According to r2SCAN, LaIrSiN (P4/nmm) has a crystal density of 9.32 g/cc and a DOS at the Fermi level of 0.26 per eV per atom.
At the r2SCAN level, Ag2NaKCl4 (Cmmm) (remark: without LO-TO splitting) shows a highest optical phonon frequency at Γ of 229 1/cm.
According to r2SCAN, for the best-conducting or the mean polarisation, ScCoAg4O4 (P2/m) has a ħω at interband Im ε = 1 (best-conducting or mean polarization) of 0.38 eV.
At the r2SCAN+rVV10 level, TiThCl8 (C2) shows a volume per atom of 28.2 Å3/atom.